{"formula": "hexagonal Hf3Pt2NiAl3", "sg": "P-62m, no. 189", "case": "under uniaxial strain of +1.6% in the [0001] direction", "xc": "PET-OMAD-S (machine-learned potential)", "volume [Å³/atom]": 16.6}
{"formula": "monoclinic CF2OS", "sg": "P2_1/c, no. 14", "xc": "rVV10", "volume [Å³/atom]": 15.2}